With DFT (r2SCAN), we obtain for c-BN:Cd (F-43m) with Cd_B on 3.12% of B sites, 2.7×10²¹ cm⁻³ (periodic neutral impurities, r2SCAN lattice of the undoped host, spin-orbit coupling neglected) (remark: not checked against measurements; the valence band edge is ill-defined) a shift on doping of the lowest level into which the valence band edge splits (majority spin) of -0.536 eV, a spectral weight of the lowest level into which the valence band edge splits (majority spin) of 54 %, a shift on doping of the second-lowest level into which the valence band edge splits (majority spin) of 0.571 eV and a spectral weight of the second-lowest level into which the valence band edge splits (majority spin) of 39 %.
With LAK on r2SCAN geometries, we obtain for α-Ga2O3 (R-3c) with Ce on 3.12% of the Ga sites (1.3×10²¹ cm⁻³) (periodic array of neutral dopants, at the undoped r2SCAN lattice, no spin-orbit coupling) (remark: not checked against measurements; dopant states pin the Fermi level, so the carrier count is an estimate; the valence band edge is ill-defined) a shift on doping of the lowest level into which the valence band edge splits (majority spin) of -0.049 eV, a spectral weight of the lowest level into which the valence band edge splits (majority spin) of 34 %, a shift on doping of the second-lowest level into which the valence band edge splits (majority spin) of 0.006 eV and a spectral weight of the second-lowest level into which the valence band edge splits (majority spin) of 51 %.
Calculations on 0.781 at.% Cd-substituted Si (Fd-3m, impurity density 3.9×10²⁰ cm⁻³) (periodic neutral impurities, r2SCAN lattice of the undoped host, spin-orbit coupling neglected) with DFT (r2SCAN) (remark: not checked against measurements; its carriers are neither clearly free nor bound; the valence band edge is ill-defined) yield a shift on doping of the lowest level into which the valence band edge splits (majority spin) of -0.263 eV, a spectral weight of the lowest level into which the valence band edge splits (majority spin) of 39 %, a shift on doping of the second-lowest level into which the valence band edge splits (majority spin) of 0.240 eV and a spectral weight of the second-lowest level into which the valence band edge splits (majority spin) of 59 %.
With TASK on r2SCAN geometries, we obtain for anatase TiO2 (I41/amd) with Si on 6.25% of the Ti sites (1.8×10²¹ cm⁻³) (periodic array of neutral dopants, at the undoped r2SCAN lattice, no spin-orbit coupling) (remark: not checked against measurements) a shift on doping of the lowest level into which the valence band edge splits of -0.036 eV, a spectral weight of the lowest level into which the valence band edge splits of 54 %, a shift on doping of the second-lowest level into which the valence band edge splits of 0.221 eV and a spectral weight of the second-lowest level into which the valence band edge splits of 40 %.